Calculated properties

Calculations on Heusler Rh2NiSn with r2SCAN yield a theoretical bandgap energy of 0.00 eV.

Calculations on the (101) surface of Zr2BiO2 (No. 139) (7.1 Å thin film) with r2SCAN yield a conduction band minimum below the vacuum level of 2.46 eV.